Calculated properties

- spinel magnesium orthosilicate, Bi_Mg defect, 25% Bi-doped: DD-r²SCANH (remark: doubtful) computed largest energy gap near the Fermi level 2.846 eV; vs experimental value: undoped Mg2SiO4 (forsterite, Pnma): optical gap 7.5 eV (single crystal, onset of absorption, possibly excitonic, band gap may be higher, optical transmission)